At the GFN1-xTB (tight binding) level, B4P2AsSb (space group Amm2) (remark: without LO-TO splitting) shows a highest Γ-point phonon frequency of 757 cm⁻¹. According to PBEsol, Cd5S2SeTe2 (space group R3m) (remark: without LO-TO splitting) has a highest Γ-point phonon frequency of 282 cm⁻¹.